First-principles data

gallium arsenide (GaAs) [F-43m], substitutional Y on the Ga site at the (111) extrinsic stacking fault, charge 0, relative to its site in the bulk
functional: PBEsol on rescaled r²SCAN geometries (VASP)
remark: not checked against measurements
site energy (1.2 Å from the fault's middle towards the anion face, in cubic stacking): -0.120 eV
site energy (2.0 Å from the fault's middle towards the cation face, in hexagonal stacking): -0.079 eV

germanium (Ge) [Fd-3m], interstitial Ar atom at an intrinsic stacking fault (ISF) on (111), charge 0, relative to its lowest site in the bulk
functional: r²SCAN (VASP)
remark: not checked against measurements
site energy (1.6 Å from the fault's middle, beside 6 Ge): -1.436 eV
site energy (4.5 Å from the fault's middle, beside 4 Ge): 0.005 eV
site energy (11.1 Å from the fault's middle, beside 4 Ge): 0.001 eV

gallium phosphide (GaP) [F-43m], As_Ga at the (111) CTB, a rotation twin, charge 0, relative to its site in the bulk
functional: r²SCAN (VASP)
remark: not checked against measurements
site energy (1.2 Å from the fault's middle towards the anion face, in hexagonal stacking): -0.053 eV
site energy (2.0 Å from the fault's middle towards the cation face, in cubic stacking): -0.139 eV
site energy (4.3 Å from the fault's middle towards the anion face, in cubic stacking): 0.007 eV
site energy (5.1 Å from the fault's middle towards the cation face, in cubic stacking): 0.003 eV
site energy (7.5 Å from the fault's middle towards the anion face, in cubic stacking): 0.000 eV

indium phosphide (InP) [F-43m], interstitial Cu atom at an intrinsic stacking fault (ISF) on (111), charge +1, relative to its lowest site in the bulk on the polar fault's lower-energy side
functional: r²SCAN (VASP)
remark: not checked against measurements; uncertain by about 0.005 eV from the potential step across the fault
site energy (0.4 Å from the fault's middle towards the anion face, beside 3 P): -0.008 eV
site energy (1.7 Å from the fault's middle towards the anion face, beside 3 P): 0.103 eV
site energy (1.8 Å from the fault's middle towards the cation face, beside 3 P): 0.094 eV
site energy (3.0 Å from the fault's middle towards the cation face, beside 3 P): -0.006 eV
site energy (4.0 Å from the fault's middle towards the anion face, beside 3 P): 0.026 eV
site energy (4.7 Å from the fault's middle towards the anion face, beside 4 P): 0.035 eV

silver (Ag) [Fm-3m], interstitial N atom at an intrinsic stacking fault (ISF) on (111), relative to its lowest site in the bulk
functional: r²SCAN (VASP)
remark: not checked against measurements
site energy (0.0 Å from the fault's middle, beside 6 Ag): -0.192 eV
site energy (1.2 Å from the fault's middle, beside 3 Ag): 0.469 eV
site energy (2.3 Å from the fault's middle, beside 6 Ag): -0.105 eV
site energy (4.8 Å from the fault's middle, beside 6 Ag): -0.003 eV
site energy (12.4 Å from the fault's middle, beside 4 Ag): 0.596 eV

Si [P63/mmc], Te on Si's site at the I3 (T2) stacking fault on (0001), charge 0, relative to its site in the bulk
functional: HSE06 on r²SCAN geometries (VASP)
remark: not checked against measurements
site energy (1.2 Å from the fault's middle, in hexagonal stacking): 0.090 eV
site energy (2.0 Å from the fault's middle, in cubic stacking): -0.022 eV

silicon carbide (SiC) [P63mc], S_Si at the (0001) double Shockley stacking fault (2SSF) of type (6,2), 4H polytype, Zhdanov numbers counted towards the Si face, charge 0, relative to its cubic site in the bulk
functional: HSE06 on r²SCAN geometries (VASP)
remark: not checked against measurements; a lower structure may be missing
site energy (0.9 Å from the fault's middle towards the anion face, in cubic stacking): -0.082 eV
site energy (1.6 Å from the fault's middle towards the cation face, in cubic stacking): -0.089 eV
site energy (4.1 Å from the fault's middle towards the cation face, in cubic stacking): -0.101 eV

scandium trialuminide (Al3Sc) [Pm-3m], Nb_Sc at the (111) CTB, a mirror twin, relative to its site in the bulk
functional: PBEsol on rescaled r²SCAN geometries (VASP)
remark: not checked against measurements; the reference site may not be converged
site energy (0.0 Å from the fault's middle, beside 12 Al): 0.092 eV
site energy (2.3 Å from the fault's middle, beside 12 Al): 0.000 eV

Al [Fm-3m], Ga on Al's site at the coherent twin boundary on (111), relative to its site in the bulk
functional: r²SCAN (VASP)
remark: not checked against measurements
site energy (0.0 Å from the fault's middle, in hexagonal stacking): -0.036 eV
site energy (2.3 Å from the fault's middle, in cubic stacking): 0.004 eV
site energy (4.6 Å from the fault's middle, in cubic stacking): -0.007 eV
site energy (6.9 Å from the fault's middle, in cubic stacking): -0.006 eV

aluminum antimonide (AlSb) [F-43m], N_Sb at the (111) intrinsic stacking fault, charge 0, relative to its site in the bulk
functional: HSE06 on r²SCAN geometries (VASP)
remark: not checked against measurements
site energy (0.5 Å from the fault's middle towards the anion face, in hexagonal stacking): -0.007 eV
site energy (3.1 Å from the fault's middle towards the cation face, in hexagonal stacking): -0.002 eV
site energy (4.0 Å from the fault's middle towards the anion face, in cubic stacking): 0.006 eV

InSb [F-43m], Si on In's site at the intrinsic stacking fault on (111), charge +1, relative to its site in the bulk on the polar fault's lower-energy side
functional: HSE06 on r²SCAN geometries (VASP)
remark: not checked against measurements; the reference site may not be converged; uncertain by about 0.005 eV from the potential step across the fault
site energy (0.5 Å from the fault's middle towards the cation face, in hexagonal stacking): 0.010 eV
site energy (3.3 Å from the fault's middle towards the anion face, in hexagonal stacking): 0.030 eV
site energy (4.3 Å from the fault's middle towards the cation face, in cubic stacking): 0.000 eV

GaSb [F-43m], In on Ga's site at the antiphase boundary on (110), charge 0, relative to its site in the bulk
functional: PBEsol on rescaled r²SCAN geometries (VASP)
remark: not checked against measurements
site energy (1.0 Å from the fault's middle, beside 1 Ga and 3 Sb): 0.052 eV
site energy (3.3 Å from the fault's middle, beside 4 Sb): -0.004 eV

copper (Cu) [Fm-3m], ruthenium as a solute on the (111) face, unreconstructed, with the A step (close-packed, with a square microfacet), on the vicinal (557) surface with terraces 12.4 Å wide, one Ru per 7.6 Å of step, relative to Ru in place of a top-layer Cu atom in the terrace's middle
functional: RPBE on rescaled PBEsol geometries
remark: not checked against measurements
site energy (in place of a step-edge Cu atom): 0.46 eV
site energy (in place of a top-layer Cu atom at the step's foot): -0.09 eV
site energy (attached to the step as an adatom, with the extra Cu atom at the bulk's energy): 1.02 eV
site energy (as an adatom on the terrace, with the extra Cu atom at the bulk's energy): 1.95 eV

nickel (Ni) [Fm-3m], gold as a solute on the (111) face, unreconstructed, with the A step (close-packed, with a square microfacet), on the vicinal (557) surface with terraces 12.0 Å wide, one Au per 7.3 Å of step, relative to Au in place of a top-layer Ni atom in the terrace's middle
functional: RPBE on rescaled PBEsol geometries
remark: not checked against measurements
site energy (in place of a step-edge Ni atom): -0.24 eV
site energy (in place of a top-layer Ni atom at the step's foot): 0.22 eV
site energy (attached to the step as an adatom, with the extra Ni atom at the bulk's energy): -0.13 eV
site energy (as an adatom on the terrace, with the extra Ni atom at the bulk's energy): 0.37 eV

indium arsenide (InAs) [F-43m], Tl_In at the (111) intrinsic stacking fault, charge 0, relative to its site in the bulk
functional: PBEsol on rescaled r²SCAN geometries (VASP)
remark: not checked against measurements
site energy (0.4 Å from the fault's middle towards the cation face, in hexagonal stacking): 0.011 eV
site energy (3.1 Å from the fault's middle towards the anion face, in hexagonal stacking): 0.001 eV

AlP [F-43m], C on P's site at the intrinsic stacking fault on (111), charge -1, relative to its site in the bulk on the polar fault's lower-energy side
functional: r²SCAN (VASP)
remark: not checked against measurements; uncertain by about 0.005 eV from the potential step across the fault
site energy (0.4 Å from the fault's middle towards the anion face, in hexagonal stacking): 0.038 eV
site energy (2.8 Å from the fault's middle towards the cation face, in hexagonal stacking): 0.052 eV
site energy (3.6 Å from the fault's middle towards the anion face, in cubic stacking): 0.016 eV
site energy (5.9 Å from the fault's middle towards the cation face, in cubic stacking): 0.063 eV
site energy (9.9 Å from the fault's middle towards the anion face, in cubic stacking): 0.001 eV

platinum (Pt) [Fm-3m], silver as a solute on the (111) face, unreconstructed, with the B step (close-packed, with a triangular microfacet), on the vicinal (332) surface with terraces 12.8 Å wide, one Ag per 8.3 Å of step, relative to Ag in place of a top-layer Pt atom in the terrace's middle
functional: GGA-PBEsol
remark: not checked against measurements
site energy (in place of a step-edge Pt atom): -0.31 eV
site energy (in place of a top-layer Pt atom at the step's foot): 0.23 eV
site energy (attached to the step as an adatom, with the extra Pt atom at the bulk's energy): -0.22 eV
site energy (as an adatom on the terrace, with the extra Pt atom at the bulk's energy): 0.32 eV

gold (Au) [Fm-3m], Cd_Au at the (111) CTB, relative to its site in the bulk
functional: r²SCAN (VASP)
remark: not checked against measurements
site energy (0.0 Å from the fault's middle, in hexagonal stacking): -0.023 eV
site energy (2.4 Å from the fault's middle, in cubic stacking): -0.016 eV
site energy (4.8 Å from the fault's middle, in cubic stacking): -0.005 eV